Simulation summary

Formula  System  Method  Remark  Result
amorphous indium zinc oxide with an atomic In:Zn ratio of 1:3  Zn atom (bonded to 4 O; 2.12 Å from the defect) at an O vacancy (charge 0; the missing O was bonded to 4 Zn; nearest metals Zn at 1.6 Å, Zn at 1.8 Å, Zn at 1.9 Å, Zn at 2.1 Å and Zn at 3.5 Å)  r²SCAN  such values missed their lab check; a learned potential made the glass  quadrupole coupling C_Q of ⁶⁷Zn 19.4 MHz; field-gradient asymmetry η 0.62
a-InGaZnO (In:Ga:Zn = 1:3:6)  Zn atom (bonded to 4 O; 3.73 Å from the defect) at an O vacancy (charge +2; the missing O was bonded to 1 Ga and 3 Zn; nearest metals Zn at 2.0 Å, Zn at 2.5 Å, Zn at 2.8 Å, Zn at 2.8 Å and Ga at 3.0 Å)  HSE06 on r2SCAN geometries  such values missed their lab check; a learned potential made the glass; includes a lasting rearrangement of the glass  quadrupole coupling C_Q of ⁶⁷Zn -21.7 MHz